Simulation summary

* Sb2 Sn1 Te4 (space group R-3m): rev-vdW-DF2 total magnetic moment per atom 0.00 Bohr magnetons per atom
* N3 Zn1 Zr4 (space group P63/mmc): r2SCAN enthalpy of formation -1.51 eV atom⁻¹